DFT results

Rb2LiLuCl6 (space group R-3m) / DFT (r2SCAN) / density: 3.438 g/cm³ / mean distance to the nearest neighbour: 2.728 Å / lattice constant a: 7.234 Å / lattice constant c: 36.17 Å / mean distance from the Rb site to its 12 nearest neighbours: 3.648 Å
SrSnO3 (space group P4/mbm, No. 127) / DFT-PBE / density: 6.122 g/cm³ / mean distance to the nearest neighbour: 2.190 Å / lattice constant a: 5.745 Å / lattice constant c: 4.181 Å / shortest distance from Sn to another atom: 2.079 Å; vs experiment: SrSnO3 (perovskite, Pnma): density 6.434 g/cm³ (from unit-cell volume)
ErAgSn (space group F-43m) / DFT-PBEsol / density: 8.798 g/cm³ / mean distance to the nearest neighbour: 2.890 Å / lattice constant a: 6.674 Å / mean distance from the Ag site to its 8 nearest neighbours: 2.890 Å
CoNiC2 (space group Amm2) / DFT-PBE / density: 7.282 g/cm³ / mean distance to the nearest neighbour: 1.703 Å / lattice constant a: 2.533 Å / lattice constant b: 3.674 Å / lattice constant c: 6.941 Å / mean distance from the Ni site to its first shell of neighbours: 1.905 Å
GeSi2 (space group Cm, No. 8) / DFT-PBE / density: 3.329 g/cm³ / mean distance to the nearest neighbour: 2.385 Å / lattice constant a: 13.03 Å / lattice constant b: 3.928 Å / lattice constant c: 11.11 Å / β of the conventional cell: 115.3 °
NiCo2Si6 (space group Immm, No. 71) / DFT-PBEsol / density: 5.059 g/cm³ / mean distance to the nearest neighbour: 2.297 Å / lattice constant a: 3.767 Å / lattice constant b: 5.327 Å / lattice constant c: 11.29 Å / mean distance from the Ni site to its 8 nearest neighbours: 2.323 Å
PbFe2SnO6 (space group P4/mmm, No. 123) / DFT-PBEsol / density: 8.096 g/cm³ / mean distance to the nearest neighbour: 2.046 Å / lattice constant a: 3.798 Å / lattice constant c: 7.588 Å / mean distance from the Fe site to its 6 nearest neighbours: 1.899 Å
GeTe2 (space group P3_221, No. 154) / DFT (LDA) / density: 6.075 g/cm³ / mean distance to the nearest neighbour: 2.631 Å / lattice constant a: 6.302 Å / lattice constant c: 7.816 Å / mean distance from the Te site to its 2 nearest neighbours: 2.635 Å
LaCuZr2O6 (space group P4/mmm, No. 123) / DFT-PBE / density: 5.714 g/cm³ / mean distance to the nearest neighbour: 2.220 Å / lattice constant a: 4.073 Å / lattice constant c: 8.423 Å / mean distance from the Zr site to its 6 nearest neighbours: 2.079 Å
MgCdHgO3 (space group Cmc2_1, No. 36) / DFT-PBEsol / density: 7.069 g/cm³ / mean distance to the nearest neighbour: 2.057 Å / lattice constant a: 3.472 Å / lattice constant b: 18.43 Å / lattice constant c: 5.659 Å / mean distance from the Hg site to its 4 nearest neighbours: 2.268 Å
Pt2Cu3Al3 (space group P-6m2) / DFT-PBE / density: 9.115 g/cm³ / mean distance to the nearest neighbour: 2.495 Å / lattice constant a: 4.233 Å / lattice constant c: 7.771 Å / mean distance from the Pt site to its 11 nearest neighbours: 2.648 Å
Pb2HfTiS6 (space group Amm2) / DFT-PBEsol / density: 5.875 g/cm³ / mean distance to the nearest neighbour: 2.415 Å / lattice constant a: 9.576 Å / lattice constant b: 6.801 Å / lattice constant c: 7.231 Å / mean distance from the Hf site to its 6 nearest neighbours: 2.487 Å